DFT results

PtNi (space group Pmmn), uniaxial [001] strain of +2%, laterally clamped by GGA-PBEsol (remark: doubtful) => mean Fermi velocity 2.486 10⁵ m/s
Ti3Ru2Mg3 (space group P-62m) by optPBE-vdW => volume 17.5 Å³/atom